Simulation summary

Compound; Symmetry; Method; Remark; Energy relative to the composition-weighted average of SrZrO₃ and BaZrO₃ in their Imma forms [meV/atom]
BaSrZr₂O₆; Imm2; WC; doubtful: it includes the strain energy of another functional's geometry; 9.508